Simulation summary

| crystal | symmetry | functional | ΔHf [eV per atom] |
|---|---|---|---|
| HfCCl | C2/m | r2SCAN+rVV10 | -1.25 |
| Gd2UO4N | R3m, rhombohedral | r2SCAN meta-GGA | -3.25 |
| YRuGe | Pnma, orthorhombic | r2SCAN meta-GGA | -0.76 |
| K2SrSnI6 | P2_1/m, monoclinic | r2SCAN meta-GGA | -1.40 |
| MnVF6 | P2_1/c, monoclinic | r2SCAN meta-GGA | -3.07 |
| Fe2OI4 | C2/m, monoclinic | r2SCAN+rVV10 | -0.56 |
| Ba2Co2O5 | Cc | r2SCAN+U | -2.06 |
| MnIr2Zn | Fm-3m, cubic | r2SCAN meta-GGA | -0.34 |
| Ta4MoCN4 | Amm2, orthorhombic | r2SCAN+rVV10 | -1.17 |
| W3Mo2Te6Cl6 | P31m, trigonal | r2SCAN+rVV10 | -0.63 |
| Ta4C3Sb2 | P-3m1, trigonal | r2SCAN+rVV10 | -0.51 |
| Hf8B2As2Te5 | R-3m, rhombohedral | r2SCAN+rVV10 | -0.91 |
| Rb2Ag3Au2 | R-3m, rhombohedral | r2SCAN meta-GGA | -0.11 |
| Bi25O24Cl27 | P1 | r2SCAN+rVV10 | -1.47 |
| PbLu2O4 | Cmcm, orthorhombic | r2SCAN+rVV10 | -3.05 |
| TiCu4Be | P-6m2, hexagonal | r2SCAN meta-GGA | -0.03 |
| NaCaBi | F-43m, cubic | HSEsol | -0.77 |
| PbOs2O6 | Amm2 | r2SCAN meta-GGA | -1.13 |
| RbLiSi2O5 | Pca21 | r2SCAN meta-GGA | -2.81 |
| Ag5SbSe4 | Cmc2_1, orthorhombic | r2SCAN+rVV10 | -0.16 |
| Ca3Cd4Si2 | Imm2 | r2SCAN meta-GGA | -0.35 |
| NaBiAl2O6 | R3 | r2SCAN meta-GGA | -2.20 |
| YP2 | Pnma, orthorhombic | r2SCAN meta-GGA | -1.05 |
| AlCrVO7 | P1, triclinic | r2SCAN+U | -2.24 |